## bare Pt(111), surface Pt atom (bonded to H and 9 Pt; level with the adsorbate-free surface's top heavy atom; one of 3 alike) beside the adsorbed product of the step SiH4 → SiH3* + H*, coverage 0.94 per nm²
r²SCAN ΔSCF on r²SCAN+rVV10 geometries results
remark: its lab check passed, but had no case like this; the program warned about the relaxation's electronic state; the product may have lower forms
Pt 4f7/2 core-level binding energy relative to EF (calibrated against one experimental peak): 70.85 eV
platinum 4f7/2 core-electron binding energy shift (ΔCEBE) from the same level in the substrate: -0.21 eV
initial-state contribution to the Pt 4f7/2 core-level shift relative to the substrate peak: -0.41 eV
final-state relaxation term in BE(Pt 4f7/2) − BE(substrate Pt 4f7/2): 0.20 eV

## am-Al2O3 with a surface OH concentration of 7.2 per nm², Pt atom (in a molecule with no bond to the surface; bonded to 8 C) of intact adsorbed Pt(MeCp)Me3, coverage 0.90 per nm²
r²SCAN ΔSCF on r²SCAN+rVV10 geometries results
remark: its lab check passed, but had no case like this; one small patch, and a learned potential made the glass; the surface is metastable, as it has a lower form; its calibration, in a metal, may not carry over; less sure for a transition metal in a compound
Pt 4f7/2 core-level binding energy (CLBE, from the surface's pre-adsorption vacuum level, aligned to one measured peak): 78.39 eV